{"compound": "NbRu2Al", "space_group": "P4/mmm, tetragonal", "method": "MACE-MPA-0 (machine-learned potential)", "softest optical mode frequency at q = 0 (negative if unstable) [cm^-1]": 151.8}
{"compound": "Fe13Ir3", "space_group": "P4/mmm, tetragonal", "method": "HSE06 hybrid DFT", "magnetization M [μB per atom]": 2.54}
{"compound": "TaRh6Al5", "space_group": "Cmmm, orthorhombic", "method": "HSE06 hybrid DFT", "remark": "doubtful: it includes the strain energy of another functional's geometry", "E_f [eV atom⁻¹]": -1.18}
{"compound": "CoPtAs", "space_group": "P4/nmm", "method": "MACE-MPA-0 (machine-learned potential)", "softest optical mode frequency at q = 0 (negative if unstable) [cm^-1]": 49.13}
{"compound": "Au5Cd4", "space_group": "I4/mmm, tetragonal", "method": "OFR2", "remark": "doubtful: it includes the strain energy of another functional's geometry", "E_f [eV atom⁻¹]": -0.13}
{"compound": "CsPo", "space_group": "Pbam", "system": "+1% biaxial strain in the (001) plane", "method": "HSE06 hybrid DFT", "theoretical VBM–CBM gap [eV]": 1.30}
{"compound": "ScSb3Se4TeS", "space_group": "Pm, monoclinic", "system": "at 1.5 GPa", "method": "HSE06+D3", "mean atomic volume [Å³ per atom]": 26.0}
{"compound": "antimony selenobromide", "space_group": "P6_3mc, hexagonal", "method": "r2SCAN+D3(BJ)", "elastic modulus C33 [GPa]": 27.56, "elastic modulus C44 [GPa]": 8.98, "Hill-averaged Poisson ratio": 0.271}
{"compound": "PdNi2InSb", "space_group": "P3m1", "method": "r2SCAN+rVV10", "mean atomic volume [Å³ per atom]": 16.1}
{"compound": "CuGaSi2O6", "space_group": "R3", "system": "+2% biaxial strain in the (0001) plane", "method": "GGA-PBEsol", "ΔE vs. the undeformed cell [meV per atom]": 10.32, "mean in-plane stress (negative in compression) [GPa]": 9.817}
{"compound": "CaCoF5", "space_group": "C2/m, monoclinic", "method": "GGA-PBEsol", "mean atomic volume [Å³ per atom]": 14.5}
{"compound": "Ti2W7", "space_group": "P-3m1, trigonal", "system": "+2.4% uniaxial strain along [1-100]", "method": "GGA-PBEsol", "density of states N(E) averaged over approximately E_F ± 0.2 eV [states/eV per atom]": 0.689, "ΔE vs. the undeformed cell [meV per atom]": 5.903, "longitudinal stress in uniaxial tension (+) or compression (−) [GPa]": 5.183}